Simulation summary

Within r2SCAN+rVV10 with HSE06 band edges, CdS(11-20) (P6_3mc)/ZnSiO3(110) (C2/c) is found to have a band offset VBM(CdS) − VBM(ZnSiO3) of 1.77 eV and a band offset CBM(CdS) − CBM(ZnSiO3) of -1.59 eV.